Simulation summary

| Formula | Case | Method | Remark | ¹⁷O quadrupole coupling constant (C_Q) [MHz] |
|---|---|---|---|---|
| underdense amorphous InGaZnO₄ of density 4.75 g/cm³ | O atom (bonded to 1 In, 1 Ga and 1 Zn at 1.77 to 2.14 Å), defect-free, quenched sample 3 | r²SCAN with semicore states | such values missed their lab check; a learned potential made the glass | 4.09 |